Computed values

r2SCAN+rVV10 predicts that P-4m2 InGaAs2(001) [zincblende (100)] on Fm-3m MgSe(100) has a work of separation W_sep of 0.381 J/m2, a smallest cross-interface atomic separation of 2.54 Å and a dipole potential step across the interface of 0.772 eV. r2SCAN+rVV10 predicts that niobium monoboride (111) on bismuth selenide (0001) (remark: this method failed a lab check: work of separation) has a work of separation W_sep of 1.50 J/m2. r2SCAN+rVV10 predicts that SrPd5(10-10) on KTbS2(10-14) (remark: this method failed a lab check: work of separation) has a work of separation W_sep of 1.27 J/m2. r2SCAN+rVV10 predicts that LaPd3(110) on InGaP2(100) [zincblende (110)] (remark: this method failed a lab check: work of separation) has a work of separation W_sep of 2.43 J/m2. r2SCAN+rVV10 predicts that P63/mmc SrCuAs(0001) on P63/mmc WSe2(0001) has a work of separation W_sep of 0.596 J/m2, a smallest cross-interface atomic separation of 3.10 Å and a dipole potential step across the interface of -2.24 eV. r2SCAN+rVV10 predicts that scandium monogermanide (010) on palladium(100) has a work of separation W_sep of 3.99 J/m2, a smallest cross-interface atomic separation of 2.69 Å and a contact potential difference Φ(film) − Φ(substrate) of -2.18 eV. r2SCAN+rVV10 predicts that I41/amd Sn(101) on P63/mmc Ru2B3(10-10), fit 3 has a work of separation W_sep of 2.16 J/m2, a smallest cross-interface atomic separation of 2.75 Å and a contact potential difference Φ(film) − Φ(substrate) of -0.682 eV. r2SCAN+rVV10 gives calcium fluoride (110) on orthorhombic barium titanate (010) a work of separation W_sep of 1.02 J/m2, a smallest cross-interface atomic separation of 2.23 Å and a dipole potential step across the interface of -0.998 eV.